tetragonal GdAgSe2 in No. 109, P = 3 GPa by PBEsol -> change in cell volume -6.317 %
tetragonal SrTe3 in No. 113, P = 0.5 GPa by HSE06 -> change in cell volume -1.576 %
trigonal NbSn2SSe5 in No. 156, P = 6 GPa by r²SCAN+D3(BJ) -> change in cell volume -11.15 %
BaOsF6 in R-3m, at 2.5 GPa by HSE06 -> change in cell volume -4.269 %